compound	system	theory	remark	result
amorphous oxide of Ga and Zn in the atomic ratio 1:1	Ga atom (bonded to 4 O at 1.84 to 1.94 Å), defect-free quenched configuration #7	r²SCAN	such values missed their lab check; a learned potential made the glass	gallium-71 quadrupolar coupling C_Q 24.5 MHz; quadrupolar asymmetry parameter η$_{Q}$ 0.24
amorphous oxide of In and Ga in the atomic ratio 1:2	Ga atom (bonded to 4 O; 3.26 Å from the defect) at an O vacancy with two H 3.5 and 4.1 Å away (charge 0; as two H on metals; the missing O was bonded to 1 In and 2 Ga; the metals nearest to the vacant site are Ga at 2.0 Å, In at 2.0 Å, Ga at 2.3 Å, In at 3.0 Å and In at 3.5 Å)	LAK on r2SCAN geometries	such values missed their lab check; a learned potential made the glass	gallium-71 quadrupolar coupling C_Q -11.2 MHz